Calculated properties

With DFT (PBEsol), we obtain for PbSi2C3 (space group P3m1) (remark: doubtful: it includes the strain energy of another functional's geometry) an E_f of 0.5 eV/atom.

Calculations on zinc-blende SiGe (space group F-43m) (+1.6% biaxial strain in the (001) plane, other dimensions held) with DFT (PBEsol) yield an average nearest-neighbor distance of 2.424 Å, a shortest Ge–X distance (X in the first shell) of 2.424 Å and a longest Ge–X distance (X = first-shell neighbor) of 2.424 Å.

With SevenNet-l3i5 (machine-learned potential), we obtain for Co2PtPd (space group P4mm) (-2.4% biaxial strain in the (110) plane) a mean in-plane stress σ_∥ (positive = tensile) of -5.607 GPa.

Calculations on ordered Na0.5Li0.5Cl (space group P4/mmm) with PET-MAD-S 1.6 (machine-learned potential) yield a G_H of 19.04 GPa, a Hill Young's modulus E_H of 47.47 GPa, an elastic tensor component C11 of 55.17 GPa, an elastic tensor component C12 of 22.39 GPa, an elastic tensor component C13 of 15.65 GPa and an elastic tensor component C33 of 62.98 GPa.

With DFT (PBEsol), we obtain for ReSSe (space group P3m1) (remark: doubtful: it includes the strain energy of another functional's geometry) an E_f of -0.2 eV/atom.

With DFT (PBE), we obtain for ordered Ge0.5Si0.5O2 (space group F-43m) (in the unit cell of SnSiO4) an electron band mass of 0.34 m₀.

Calculations on hexagonal antiperovskite NaBa3N ((10-10) in-plane biaxial strain of -2%) with DFT (PBEsol) yield an electronic density of states near the Fermi level (within about 0.2 eV) of 0.744 states/eV per atom, an energy difference ΔE with respect to the unstrained lattice of 2.969 meV per atom and a mean in-plane stress σ_∥ (positive = tensile) of -0.566 GPa.

Calculations on SrPbNd4O8 (space group Amm2) ((010) in-plane biaxial strain of +1.5%) with DFT (PBE) yield a max. atomic spin moment m_s of 2.887 Bohr magnetons and a mean in-plane stress σ_∥ (positive = tensile) of 2.712 GPa.

With DFT (PBEsol), we obtain for Ba2TiSnO6 (space group P4/mmm) (uniaxial strain ε = +1.5% along [100]) a volume of 13 Å³ per atom.

Calculations on Pd3Sn (space group Pm-3m) (in the unit cell of Ti3Sn) with PET-OMat-S (machine-learned potential) yield a G_H of 39.14 GPa, a Hill Young's modulus E_H of 101.9 GPa, an elastic tensor component C11 of 129.4 GPa, an elastic tensor component C12 of 64.08 GPa, an elastic tensor component C44 of 44.15 GPa and a ν_H of 0.302.

With PBE+U, we obtain for NaHgNiF6 (space group P-31c) a lattice constant a of 5.563 Å and a cell length c of 9.368 Å.

Calculations on FeZnPBr (space group Pm) (+1.6% biaxial strain in the (100) plane, other dimensions held) with DFT (PBE) yield a magnetic moment of 0.0 μB/atom.